Calculated properties

According to DFT (PBEsol), Cs$_2$BiSbO$_4$ [No. 1] has an average electron effective mass of 0.92 m_0.
At the DFT (PBEsol) level, Mg2HfSiO6 [R3] shows an average electron effective mass of 0.58 m_0.
At the DFT (PBEsol) level, Ga2Al3N5 [R3m] (+3% shear strain between [11-20] and [1-100]) shows an average electron effective mass of 0.24 m_0.
According to GFN1-xTB (tight binding), SnSi4C5 [I-4] (remark: doubtful) has an average electron effective mass of 0.44 m_0.
At the DFT (PBE) level, Cu$_2$ZnHfS$_4$ [No. 82] (-1% uniaxial strain along [110]) shows an average electron effective mass of 0.56 m_0.
At the DFT (PBEsol) level, ordered Hf$_{0.25}$Zr$_{0.5}$Ti$_{0.25}$O$_2$ [No. 3] (+2.25% shear strain between [010] and [001]) shows an average electron effective mass of 0.83 m_0.
At the DFT (PBE) level, InAl$_2$P$_2$As [No. 156] (+2.25% shear strain between [1-100] and [11-20]) shows an average electron effective mass of 0.36 m_0.
According to optB88-vdW, InBPSb [No. 160] (remark: doubtful) has an average electron effective mass of 0.20 m_0.
According to PBEsol+D3(BJ), Al3GaAs4 [P-43m] (+4.5% biaxial strain in the (111) plane) (remark: doubtful) has an average electron effective mass of 0.05 m_0.
At the DFT (r2SCAN) level, a two-dimensional crystal of ZrPI shows an average electron effective mass of 0.62 m_0.
At the GFN1-xTB (tight binding) level, GeSi$_2$N$_4$ [No. 6] (-1.2% biaxial strain in the (001) plane) shows an average electron effective mass of 0.92 m_0.
At the DFT (r2SCAN) level, Ba2TiSnO6 [P4/mmm] (+2% uniaxial strain along [001]) shows an average electron effective mass of 0.39 m_0.
According to SCAN, Al$_3$BP$_4$ [No. 160] (on the lattice of Al3BAs4) has an average electron effective mass of 0.19 m_0.
At the rev-vdW-DF2 level, GeBi$_2$Sb$_2$Te$_7$ [No. 156] (remark: doubtful: the gap is so narrow that the bands may be inverted) shows an average electron effective mass of 0.11 m_0.
According to DFT (PBE), GeBi$_3$SbS$_7$ [No. 156] has an average electron effective mass of 0.23 m_0.
At the DFT (PBEsol) level, Ruddlesden-Popper distrontium stannate [No. 139] (-1% biaxial strain in the (001) plane) shows an average electron effective mass of 0.35 m_0.